First-principles data

Calculations on orthorhombic SnPdPr (Pnma) with r2SCAN yield an average Bader volume per Pr atom of 21.6 Å³, an average Bader volume per Pd atom of 24.2 Å³ and an average Bader volume per Sn atom of 25.9 Å³.

Calculations on cubic NiBiSe (P2₁3) with r2SCAN yield an average Bader volume per Bi atom of 24.1 Å³, an average Bader volume per Ni atom of 13.1 Å³ and an average Bader volume per Se atom of 23.0 Å³.

With r2SCAN, we obtain for orthorhombic Ir₃Co₂Ca₂B₄ (Fmmm) an average Bader volume per Ca atom of 12.3 Å³, an average Bader volume per Co atom of 12.3 Å³, an average Bader volume per Ir atom of 18.4 Å³ and an average Bader volume per B atom of 9.1 Å³.

Calculations on monoclinic GeIrTe (P2₁) with r2SCAN yield an average Bader volume per Ge atom of 16.6 Å³, an average Bader volume per Ir atom of 20.4 Å³ and an average Bader volume per Te atom of 23.9 Å³.

Calculations on KEr2CuSe4 (Cmcm) with r2SCAN yield an average Bader volume per K atom of 20.2 Å³, an average Bader volume per Er atom of 15.7 Å³, an average Bader volume per Cu atom of 14.4 Å³ and an average Bader volume per Se atom of 33.5 Å³.

Calculations on triclinic Cu₂Bi₄LaSr₃O₁₂ (P1) with r2SCAN+U+rVV10 yield an average Bader volume per Sr atom of 16.0 Å³, an average Bader volume per La atom of 18.2 Å³, an average Bader volume per Bi atom of 23.5 Å³, an average Bader volume per Cu atom of 8.7 Å³ and an average Bader volume per O atom of 13.9 Å³.

With r2SCAN+rVV10, we obtain for orthorhombic V₂NiS₅ (Cmcm) an average Bader volume per Ni atom of 10.6 Å³, an average Bader volume per V atom of 8.4 Å³ and an average Bader volume per S atom of 22.5 Å³.

Calculations on orthorhombic GaCuRhMg (Pmmm) with r2SCAN yield an average Bader volume per Mg atom of 5.1 Å³, an average Bader volume per Rh atom of 20.8 Å³, an average Bader volume per Cu atom of 15.9 Å³ and an average Bader volume per Ga atom of 13.8 Å³.

Calculations on triclinic C₁₂H₃₂Br₂CuO₁₀ (P1̄) with r2SCAN+rVV10 yield an average Bader volume per Cu atom of 13.5 Å³, an average Bader volume per H atom of 5.5 Å³, an average Bader volume per C atom of 7.4 Å³, an average Bader volume per O atom of 14.4 Å³ and an average Bader volume per Br atom of 39.7 Å³.

Calculations on Fr2TlF4 (I4/mmm) with r2SCAN yield an average Bader volume per Fr atom of 40.8 Å³, an average Bader volume per Tl atom of 19.4 Å³ and an average Bader volume per F atom of 16.8 Å³.

With r2SCAN, we obtain for monoclinic Zn₁₁RhY (C2/m) an average Bader volume per Y atom of 15.9 Å³, an average Bader volume per Rh atom of 18.4 Å³ and an average Bader volume per Zn atom of 14.8 Å³.

With r2SCAN+rVV10, we obtain for orthorhombic Al₂Rb₂Si₃S₁₀ (Fdd2) an average Bader volume per Rb atom of 29.5 Å³, an average Bader volume per Al atom of 5.3 Å³, an average Bader volume per Si atom of 5.8 Å³ and an average Bader volume per S atom of 33.7 Å³.

Calculations on monoclinic ZnNa₃B₅O₁₀ (P2₁/c) with r2SCAN yield an average Bader volume per Na atom of 8.9 Å³, an average Bader volume per Zn atom of 10.6 Å³, an average Bader volume per B atom of 1.6 Å³ and an average Bader volume per O atom of 16.8 Å³.

Calculations on Y2NiSb4 (P-4m2) with r2SCAN+rVV10 yield an average Bader volume per Y atom of 16.2 Å³, an average Bader volume per Ni atom of 15.3 Å³ and an average Bader volume per Sb atom of 31.1 Å³.

Calculations on hexagonal GdO₃H₃ with r2SCAN yield an average Bader volume per Gd atom of 13.7 Å³, an average Bader volume per O atom of 13.5 Å³ and an average Bader volume per H atom of 2.9 Å³.

Calculations on tetragonal Be₂RaAs₂ (I4/mmm) with r2SCAN yield an average Bader volume per Ra atom of 28.9 Å³, an average Bader volume per Be atom of 2.8 Å³ and an average Bader volume per As atom of 34.4 Å³.